SrMnCr2O8 (P-3m1) / r2SCAN+U / 3d-projected electron count per Mn site in the occupied bands 5.1 / mean energy of the filled manganese 3d states measured from the valence band edge -2.21 eV / 3d-projected electron count per Cr site in the occupied bands 3.9 / mean energy of the filled chromium 3d states measured from the valence band edge -4.82 eV / 2p-projected electron count per O site in the occupied bands 4.8 / mean energy of the filled oxygen 2p states measured from the valence band edge -3.33 eV